Computed values

r2SCAN+D3(BJ) predicts that a two-dimensional crystal of TaSe₂ (tantalum diselenide) (two layers, parallel, Se over Ta) has a WF of 4.77 eV.
PBEsol+SOC predicts that LaYN₂ (space group P4/mmm) (1 + 1 superlattice) has a near-Fermi-level density of states (DOS, window half-width ≈ 0.4 eV) of 0.184 states/eV per atom.
LAK gives TiVN₂ (space group R-3m) (1 + 1 superlattice) a computed energy gap of 0.00 eV.
GGA-PBEsol gives Cu₅Pt₅InPb (space group Pmmm) (1 + 1 superlattice) a near-Fermi-level density of states (DOS, window half-width ≈ 0.4 eV) of 0.336 states/eV per atom.
GGA-PBEsol predicts that Mo₂NiPt (space group Pmm2) (1 + 1 superlattice) has a bulk modulus K of 284 GPa.
SCAN gives Hf4C (space group Pm-3m) a near-Fermi-level density of states (DOS, window half-width ≈ 0.4 eV) of 1.089 states/eV per atom.
r²SCAN gives ordered Si₀.₅Ge₀.₅S₂ (space group Pc) (2 + 2 superlattice) a volume of 23.2 Å3/atom.
GGA-PBEsol predicts that CsRbMg2Sb2 (space group P4mm) has a C33 of 26.16 GPa, a C44 of 8.28 GPa, a VRH Poisson's ratio of 0.242, a polycrystalline longitudinal elastic wave velocity v_l of 2.996 km s⁻¹, a speed of sound (shear waves, polycrystal) of 1.749 km s⁻¹ and a θ_D from the mean sound velocity of 177.5 K.
PET-MAD-S 1.6 (machine-learned potential) predicts that HfLi₂AgAuHg (space group Pc) (2 + 2 superlattice) has a ΔH_f of -0.19 eV/atom.
r²SCAN predicts that AlCo₂ (space group Fd-3m) has a net magnetization of 1.10 μB per atom.
HSEsol gives ordered ScMnSi₀.₇₅Ge₀.₂₅ (space group Pm) a near-Fermi-level density of states (DOS, window half-width ≈ 0.4 eV) of 0.423 states/eV per atom, a spin polarization ratio near the Fermi energy of -48.75 % and a largest local spin magnetic moment μ_spin of 4.049 μ_B.
HSE06+D3 gives Mo3WTe2S2Se4 (space group Pm) (4 + 4 superlattice) a density ρ of 7.369 g/cm³, a mean nearest-neighbour (NN) spacing of 2.498 Å, a unit-cell parameter a of 5.668 Å, a b lattice parameter of 3.282 Å, a cell parameter along the c axis of 26.82 Å and an interaxial angle β in the conventional cell of 91.58 degrees.